Cd2SeTe (space group Cm) was studied in Stillinger-Weber (force field), where its atomic volume equals 30.7 A^3/atom. Al3Ni2Rh (space group No. 123) was studied in MACE-MPA-0 (machine-learned potential), where its atomic volume equals 12.5 A^3/atom. SnPd2Ag3 (space group No. 5) was studied in rev-vdW-DF2, where its atomic volume equals 17.6 A^3/atom. Within r2SCAN, Pb2Ca2Te3S (space group No. 139) is found to have an atomic volume of 31.9 A^3/atom.